Relaxed structures from a DFT study of Bi on Si's site at the 90° Shockley partial in Si (Fd-3m)

They can include metastable forms and reference structures, such as a clean host or a free molecule. Learned potentials proposed many of the starting structures, and made any amorphous part.

The defect in the dipole's cell (BiSi575, charge +1), relaxed in r2SCAN:
576
Lattice="18.8433 -18.9121 -0.0004 21.0148 18.9121 -0.0003 0 0 15.3992" pbc="T T T"
Si 23.085 -12.992 0.045
Si 18.677 -12.201 0.043
Si 25.257 -12.16 0.035
Si 11.946 -9.819 0.037
Si 14.184 -9.031 0.002
Si 9.706 -5.783 0.05
Si 26.253 9.068 0.001
Si 28.494 9.863 0.037
Si 15.171 12.167 0.035
Si 21.753 12.216 0.042
Si 17.342 13.002 0.044
Si 21.011 -16.151 0.107
Si 16.57 -15.345 0.099
Si 16.462 -12.986 0.053
Si 7.475 -6.649 0.055
Si 9.695 -3.368 0.07
Si 31.778 -2.886 0.124
Si 5.067 -2.746 0.113
Si 35.378 2.758 0.115
Si 8.647 2.897 0.128
Si 31.015 3.489 0.094
Si 4.343 3.568 0.104
Si 30.756 5.867 0.055
Si 32.989 6.703 0.058
Si 23.967 13.004 0.051
Si 17.245 15.354 0.103
Si 23.87 15.363 0.097
Si 19.421 16.163 0.106
Si 37.951 -0.392 0.198
Si 2.483 0.405 0.2
Si 4.739 -0.39 0.265
Si 35.694 0.402 0.264
Si 31.335 -0.604 0.534
Si 9.089 0.619 0.534
Si 29.073 -0.668 1.443
Si 11.359 0.628 1.422
Si 15.741 -0.395 1.686
Si 22.402 -0.388 1.747
Si 18.002 0.396 1.747
Si 24.666 0.396 1.694
Si 26.369 -5.933 1.839
Si 26.429 -3.595 1.8
Si 13.148 -3.47 1.823
Si 19.895 -3.541 1.822
Si 28.655 -2.941 1.797
Si 15.448 -2.74 1.815
Si 22.13 -2.739 1.812
Si 18.279 2.745 1.81
Si 24.913 2.75 1.836
Si 11.775 2.909 1.782
Si 13.989 3.595 1.798
Si 20.513 3.554 1.823
Si 14.053 5.933 1.838
Si 15.301 -9.829 1.933
Si 21.948 -9.845 1.916
Si 28.521 -9.8 1.861
Si 17.532 -9.05 1.919
Si 24.144 -9.041 1.905
Si 30.741 -6.794 1.856
Si 17.56 -6.688 1.874
Si 24.162 -6.698 1.862
Si 19.792 -5.9 1.864
Si 13.087 -5.849 1.88
Si 20.624 5.913 1.864
Si 27.325 5.928 1.905
Si 16.257 6.704 1.861
Si 22.855 6.709 1.877
Si 9.686 6.796 1.857
Si 16.281 9.047 1.904
Si 22.894 9.071 1.918
Si 11.905 9.803 1.861
Si 18.476 9.856 1.916
Si 25.126 9.855 1.932
Si 17.704 -16.14 2.033
Si 19.9 -15.347 2.024
Si 13.109 -13.001 1.994
Si 19.79 -12.992 1.974
Si 15.334 -12.198 1.974
Si 21.987 -12.198 1.964
Si 10.819 -9.015 1.965
Si 10.828 -6.612 1.964
Si 32.917 -5.982 1.964
Si 6.317 -5.882 1.986
Si 32.859 -3.65 2.038
Si 6.244 -3.51 2.024
Si 34.991 -2.762 2.038
Si 8.465 -2.647 2.031
Si 5.44 2.769 2.04
Si 34.239 3.542 2.045
Si 27.156 3.575 2.024
Si 7.568 3.66 2.041
Si 7.508 5.991 1.966
Si 29.604 6.643 1.977
Si 29.612 9.048 1.965
Si 18.441 12.21 1.963
Si 25.105 12.226 1.97
Si 20.638 13.006 1.973
Si 20.535 15.361 2.023
Si 22.731 16.155 2.03
Si 1.413 -0.397 2.118
Si 39.019 0.412 2.118
Si 32.038 2.663 2.091
Si 34.634 -0.416 2.214
Si 5.806 0.423 2.214
Si 8.085 -0.31 2.394
Si 32.356 0.311 2.393
Si 12.372 -0.303 3.417
Si 28.032 0.309 3.41
Si 25.743 -0.403 3.592
Si 14.665 0.406 3.586
Si 29.659 -3.771 3.746
Si 16.549 -3.538 3.747
Si 23.198 -3.533 3.739
Si 18.809 -2.751 3.744
Si 25.421 -2.747 3.715
Si 12.024 -2.644 3.74
Si 19.075 -0.4 3.679
Si 21.329 0.409 3.681
Si 14.994 2.748 3.714
Si 17.215 3.54 3.739
Si 10.773 3.757 3.732
Si 18.642 -9.838 3.849
Si 25.226 -9.827 3.834
Si 27.423 -9.055 3.788
Si 20.856 -9.048 3.837
Si 14.198 -6.663 3.81
Si 20.884 -6.69 3.793
Si 27.425 -6.736 3.769
Si 29.648 -6.071 3.774
Si 16.453 -5.9 3.794
Si 23.099 -5.889 3.782
Si 28.404 2.647 3.789
Si 21.582 2.761 3.752
Si 23.834 3.557 3.769
Si 17.321 5.897 3.781
Si 23.961 5.921 3.798
Si 10.78 6.061 3.769
Si 12.998 6.737 3.767
Si 19.534 6.703 3.793
Si 26.209 6.712 3.834
Si 13.003 9.057 3.788
Si 19.569 9.061 3.835
Si 15.198 9.835 3.833
Si 21.782 9.857 3.848
Si 16.466 -12.984 3.906
Si 23.085 -12.992 3.895
Si 18.68 -12.198 3.894
Si 25.257 -12.16 3.885
Si 11.934 -9.84 3.888
Si 14.173 -9.043 3.853
Si 7.475 -6.647 3.906
Si 9.706 -5.781 3.901
Si 9.695 -3.367 3.92
Si 30.737 3.395 3.932
Si 30.727 5.808 3.91
Si 32.959 6.674 3.91
Si 26.248 9.086 3.863
Si 28.494 9.868 3.89
Si 15.17 12.169 3.883
Si 21.753 12.216 3.892
Si 17.342 13.002 3.894
Si 23.967 13.004 3.901
Si 23.87 15.363 3.947
Si 21.012 -16.15 3.958
Si 16.579 -15.342 3.956
Si 31.779 -2.89 3.976
Si 5.067 -2.746 3.962
Si 37.951 -0.392 4.05
Si 2.483 0.405 4.049
Si 35.391 2.761 3.98
Si 8.647 2.897 3.977
Si 4.344 3.568 3.954
Si 17.245 15.354 3.954
Si 19.42 16.163 3.956
Si 4.739 -0.39 4.115
Si 35.696 0.403 4.116
Si 31.336 -0.61 4.381
Si 9.089 0.619 4.384
Si 29.062 -0.621 5.261
Si 11.358 0.628 5.272
Si 15.739 -0.396 5.536
Si 24.668 0.405 5.538
Si 26.432 -3.59 5.648
Si 28.647 -2.904 5.63
Si 22.407 -0.387 5.597
Si 18 0.396 5.598
Si 11.774 2.909 5.631
Si 13.987 3.595 5.647
Si 28.521 -9.801 5.711
Si 30.743 -6.798 5.709
Si 17.559 -6.69 5.724
Si 24.164 -6.695 5.711
Si 13.085 -5.851 5.73
Si 19.792 -5.9 5.713
Si 26.37 -5.928 5.688
Si 13.146 -3.471 5.673
Si 19.897 -3.541 5.672
Si 15.446 -2.741 5.665
Si 22.133 -2.736 5.66
Si 18.272 2.745 5.663
Si 24.964 2.75 5.669
Si 27.266 3.487 5.697
Si 20.504 3.555 5.679
Si 14.052 5.932 5.687
Si 20.623 5.914 5.715
Si 27.339 5.871 5.734
Si 16.256 6.704 5.71
Si 22.855 6.709 5.728
Si 9.687 6.795 5.707
Si 11.906 9.8 5.713
Si 13.099 -13.012 5.839
Si 19.792 -12.991 5.825
Si 15.325 -12.205 5.823
Si 21.989 -12.197 5.814
Si 15.297 -9.834 5.782
Si 21.949 -9.843 5.766
Si 17.529 -9.052 5.768
Si 10.816 -9.019 5.814
Si 24.145 -9.038 5.754
Si 10.827 -6.615 5.813
Si 32.918 -5.984 5.814
Si 6.317 -5.88 5.837
Si 7.509 5.991 5.816
Si 29.597 6.637 5.819
Si 16.281 9.048 5.752
Si 29.611 9.042 5.814
Si 22.893 9.072 5.769
Si 18.475 9.856 5.765
Si 25.122 9.865 5.789
Si 18.441 12.21 5.812
Si 25.103 12.232 5.824
Si 20.637 13.007 5.822
Si 17.709 -16.14 5.887
Si 19.903 -15.346 5.877
Si 32.861 -3.652 5.888
Si 6.245 -3.509 5.875
Si 34.989 -2.759 5.888
Si 8.465 -2.646 5.881
Si 31.967 2.66 5.89
Si 5.441 2.769 5.889
Si 34.189 3.528 5.877
Si 7.569 3.66 5.89
Si 20.535 15.362 5.873
Si 22.731 16.156 5.879
Si 1.413 -0.397 5.968
Si 39.021 0.412 5.968
Si 34.624 -0.412 6.062
Si 5.806 0.423 6.064
Si 8.086 -0.31 6.244
Si 32.342 0.32 6.24
Si 12.371 -0.304 7.266
Si 28.044 0.312 7.257
Si 25.75 -0.399 7.433
Si 14.663 0.405 7.436
Si 19.076 -0.4 7.528
Si 21.33 0.41 7.527
Si 27.424 -9.053 7.637
Si 20.884 -6.69 7.642
Si 27.426 -6.733 7.616
Si 29.645 -6.057 7.617
Si 16.452 -5.901 7.643
Si 23.099 -5.888 7.63
Si 29.653 -3.751 7.579
Si 16.549 -3.538 7.596
Si 23.2 -3.531 7.588
Si 18.81 -2.751 7.592
Si 25.423 -2.742 7.562
Si 12.023 -2.645 7.59
Si 14.989 2.748 7.565
Si 28.402 2.652 7.591
Si 21.598 2.761 7.592
Si 17.207 3.542 7.588
Si 23.859 3.552 7.596
Si 10.773 3.756 7.582
Si 17.319 5.898 7.631
Si 23.966 5.916 7.643
Si 10.78 6.06 7.619
Si 12.999 6.734 7.617
Si 19.531 6.705 7.643
Si 13.005 9.052 7.637
Si 23.087 -12.991 7.745
Si 18.676 -12.199 7.742
Si 25.258 -12.159 7.735
Si 11.932 -9.844 7.736
Si 18.641 -9.84 7.698
Si 25.227 -9.826 7.683
Si 14.171 -9.045 7.702
Si 20.855 -9.048 7.686
Si 14.198 -6.664 7.659
Si 9.705 -5.783 7.75
Si 26.221 6.685 7.66
Si 19.567 9.063 7.685
Si 26.253 9.067 7.702
Si 15.199 9.833 7.682
Si 21.78 9.858 7.697
Si 28.493 9.865 7.737
Si 15.172 12.166 7.732
Si 21.751 12.218 7.742
Si 17.343 13.003 7.743
Si 21.017 -16.15 7.807
Si 16.562 -15.345 7.799
Si 16.462 -12.986 7.753
Si 7.474 -6.649 7.755
Si 9.694 -3.368 7.77
Si 31.778 -2.89 7.825
Si 5.067 -2.745 7.813
Si 35.365 2.759 7.814
Si 8.648 2.896 7.828
Si 30.731 3.385 7.774
Si 4.347 3.569 7.804
Si 30.722 5.801 7.752
Si 32.953 6.669 7.756
Si 23.964 13.01 7.752
Si 17.244 15.355 7.802
Si 23.869 15.367 7.797
Si 19.42 16.164 7.806
Si 37.948 -0.391 7.898
Si 2.484 0.405 7.9
Si 4.74 -0.39 7.965
Si 35.691 0.403 7.963
Si 31.336 -0.611 8.228
Si 9.089 0.619 8.234
Si 29.063 -0.625 9.108
Si 11.358 0.628 9.122
Si 15.738 -0.396 9.385
Si 22.406 -0.387 9.443
Si 17.998 0.396 9.445
Si 24.668 0.404 9.378
Si 30.743 -6.799 9.548
Si 26.37 -5.929 9.536
Si 26.432 -3.591 9.494
Si 13.146 -3.472 9.522
Si 19.896 -3.541 9.52
Si 28.647 -2.907 9.477
Si 15.446 -2.741 9.514
Si 22.132 -2.737 9.507
Si 18.272 2.745 9.506
Si 24.964 2.749 9.51
Si 11.774 2.909 9.482
Si 27.266 3.488 9.499
Si 13.987 3.594 9.499
Si 20.503 3.555 9.514
Si 14.052 5.932 9.539
Si 15.297 -9.835 9.631
Si 21.949 -9.844 9.615
Si 28.521 -9.802 9.559
Si 17.529 -9.053 9.617
Si 24.144 -9.039 9.603
Si 17.559 -6.69 9.573
Si 24.164 -6.695 9.56
Si 13.085 -5.851 9.579
Si 19.792 -5.9 9.562
Si 20.623 5.914 9.561
Si 27.338 5.87 9.576
Si 16.256 6.704 9.561
Si 22.855 6.709 9.57
Si 9.687 6.795 9.556
Si 16.28 9.048 9.604
Si 22.894 9.072 9.616
Si 11.906 9.799 9.558
Si 18.475 9.857 9.616
Si 25.123 9.863 9.625
Si 17.708 -16.14 9.726
Si 19.902 -15.346 9.721
Si 13.098 -13.013 9.685
Si 19.791 -12.992 9.672
Si 15.324 -12.205 9.671
Si 21.988 -12.197 9.663
Si 10.816 -9.02 9.661
Si 10.827 -6.616 9.662
Si 32.919 -5.988 9.662
Si 6.317 -5.881 9.685
Si 32.862 -3.657 9.734
Si 6.245 -3.51 9.724
Si 34.989 -2.76 9.737
Si 8.465 -2.646 9.731
Si 31.965 2.659 9.734
Si 5.441 2.769 9.74
Si 34.188 3.527 9.725
Si 7.569 3.66 9.741
Si 7.509 5.991 9.666
Si 29.596 6.637 9.66
Si 29.61 9.041 9.661
Si 18.441 12.211 9.663
Si 25.103 12.231 9.668
Si 20.637 13.007 9.673
Si 20.534 15.362 9.723
Si 22.731 16.156 9.731
Si 1.412 -0.397 9.818
Si 39.019 0.412 9.817
Si 34.625 -0.413 9.911
Si 5.806 0.423 9.914
Si 8.086 -0.31 10.094
Si 32.344 0.319 10.086
Si 12.372 -0.304 11.116
Si 28.034 0.305 11.097
Si 25.742 -0.404 11.275
Si 14.665 0.405 11.286
Si 29.66 -3.772 11.415
Si 16.548 -3.538 11.445
Si 23.196 -3.534 11.435
Si 18.808 -2.751 11.44
Si 25.419 -2.748 11.408
Si 12.024 -2.644 11.439
Si 19.073 -0.4 11.375
Si 21.326 0.408 11.371
Si 28.405 2.649 11.393
Si 14.994 2.748 11.415
Si 21.581 2.761 11.432
Si 17.215 3.541 11.438
Si 23.833 3.557 11.421
Si 10.773 3.757 11.433
Si 18.641 -9.839 11.546
Si 25.226 -9.828 11.532
Si 27.423 -9.056 11.486
Si 20.856 -9.048 11.535
Si 14.198 -6.664 11.508
Si 20.883 -6.691 11.491
Si 27.426 -6.737 11.464
Si 29.649 -6.073 11.461
Si 16.452 -5.9 11.492
Si 23.098 -5.89 11.479
Si 17.321 5.897 11.481
Si 23.961 5.92 11.49
Si 10.78 6.061 11.47
Si 12.998 6.737 11.468
Si 19.534 6.703 11.491
Si 26.211 6.706 11.49
Si 13.003 9.056 11.487
Si 19.569 9.061 11.535
Si 26.249 9.081 11.544
Si 15.198 9.834 11.533
Si 21.782 9.857 11.546
Si 16.577 -15.344 11.642
Si 16.464 -12.985 11.6
Si 23.085 -12.992 11.594
Si 18.678 -12.199 11.591
Si 25.257 -12.16 11.584
Si 11.933 -9.842 11.585
Si 14.173 -9.044 11.551
Si 7.475 -6.648 11.605
Si 9.706 -5.782 11.598
Si 9.695 -3.367 11.619
Si 35.388 2.759 11.649
Si 30.734 3.394 11.619
Si 30.726 5.807 11.593
Si 32.958 6.672 11.603
Si 28.494 9.866 11.583
Si 15.17 12.167 11.584
Si 21.752 12.216 11.591
Si 17.342 13.002 11.594
Si 23.967 13.004 11.601
Si 23.87 15.363 11.647
Si 21.012 -16.151 11.656
Si 31.784 -2.903 11.673
Si 5.067 -2.746 11.662
Si 37.949 -0.392 11.748
Si 2.483 0.405 11.749
Si 8.647 2.897 11.678
Si 4.344 3.568 11.654
Si 17.244 15.354 11.652
Si 19.42 16.163 11.656
Si 4.739 -0.39 11.815
Si 35.692 0.403 11.812
Si 31.352 -0.624 12.074
Si 9.09 0.619 12.084
Si 29.071 -0.684 12.907
Si 11.359 0.628 12.972
Si 15.74 -0.395 13.235
Si 24.658 0.397 13.218
Si 27.154 3.557 13.184
Si 26.42 -3.603 13.34
Si 28.643 -2.952 13.316
Si 22.397 -0.389 13.291
Si 18.002 0.396 13.296
Si 24.908 2.748 13.342
Si 11.775 2.909 13.332
Si 13.989 3.595 13.348
Si 28.521 -9.801 13.41
Si 30.741 -6.795 13.404
Si 17.559 -6.689 13.422
Si 24.16 -6.701 13.409
Si 19.791 -5.901 13.411
Si 26.367 -5.939 13.385
Si 13.086 -5.85 13.428
Si 13.147 -3.47 13.372
Si 19.894 -3.542 13.369
Si 15.448 -2.74 13.364
Si 22.129 -2.74 13.356
Si 18.279 2.745 13.36
Si 20.513 3.554 13.37
Si 14.052 5.933 13.388
Si 20.624 5.913 13.412
Si 27.326 5.911 13.412
Si 16.257 6.704 13.411
Si 22.855 6.708 13.42
Si 9.686 6.796 13.406
Si 11.905 9.802 13.41
Si 13.106 -13.006 13.532
Si 19.79 -12.993 13.523
Si 15.331 -12.201 13.519
Si 21.987 -12.199 13.513
Si 15.3 -9.831 13.48
Si 21.947 -9.846 13.465
Si 17.531 -9.051 13.467
Si 10.818 -9.017 13.51
Si 24.143 -9.043 13.453
Si 10.828 -6.613 13.511
Si 32.918 -5.986 13.515
Si 6.317 -5.882 13.535
Si 32.025 2.657 13.545
Si 7.508 5.991 13.516
Si 29.604 6.637 13.504
Si 16.281 9.047 13.453
Si 29.611 9.044 13.511
Si 22.894 9.071 13.466
Si 18.476 9.856 13.465
Si 25.125 9.856 13.48
Si 18.441 12.21 13.512
Si 25.105 12.226 13.52
Si 20.638 13.006 13.522
Si 17.704 -16.141 13.579
Si 19.899 -15.347 13.573
Si 32.862 -3.655 13.59
Si 6.245 -3.51 13.574
Si 34.99 -2.76 13.587
Si 8.465 -2.647 13.581
Si 5.44 2.769 13.589
Si 34.232 3.534 13.561
Si 7.568 3.66 13.59
Si 20.535 15.361 13.572
Si 22.731 16.155 13.58
Si 1.413 -0.398 13.667
Si 39.02 0.412 13.666
Si 34.626 -0.413 13.762
Si 5.806 0.423 13.763
Si 8.085 -0.31 13.943
Si 32.343 0.317 13.939
Si 28.008 0.033 14.925
Si 12.372 -0.304 14.966
Si 25.685 -0.445 15.127
Si 14.666 0.406 15.136
Si 19.077 -0.398 15.227
Si 21.332 0.41 15.226
Si 27.423 -9.053 15.337
Si 20.877 -6.697 15.342
Si 27.425 -6.733 15.317
Si 29.647 -6.063 15.317
Si 16.457 -5.896 15.343
Si 23.09 -5.902 15.33
Si 29.656 -3.758 15.281
Si 23.179 -3.551 15.287
Si 16.551 -3.535 15.296
Si 25.399 -2.782 15.262
Si 18.812 -2.749 15.292
Si 12.024 -2.645 15.289
Bi 28.445 2.639 15.301
Si 14.994 2.748 15.264
Si 21.597 2.761 15.292
Si 17.215 3.541 15.288
Si 23.856 3.561 15.296
Si 10.773 3.757 15.282
Si 17.321 5.897 15.331
Si 23.959 5.922 15.343
Si 10.779 6.061 15.319
Si 12.998 6.737 15.317
Si 19.534 6.703 15.342
Si 13.003 9.056 15.337
Si 18.639 -9.842 15.397
Si 25.226 -9.827 15.383
Si 20.853 -9.053 15.385
Si 14.203 -6.655 15.358
Si 26.212 6.686 15.359
Si 19.569 9.061 15.385
Si 15.198 9.833 15.383
Si 21.783 9.856 15.397
